Computed values

| formula | symmetry | functional | density of states within about 0.2 eV of the Fermi level [states/eV per atom] |
|---|---|---|---|
| rhombohedral ordered Sn0.5Ge0.125Si0.375 | R3m, #160 | DFT (PBE) | 0.172 |